Simulation summary

HfZrO₄ (hafnium zirconate) [Cmmm, #65], Zn on the Hf site (ZnHf)
functional: r2SCAN
remark: this charge state isn't settled
local moment on the Zn atom (charge +1, in its PAW sphere): 0.03 μB

3C-SiC [F-43m], Zn on Si's site
functional: r2SCAN
remark: the spin is unsure; this charge state isn't settled
local moment on the Zn atom (charge 0, in its PAW sphere): 0.16 μB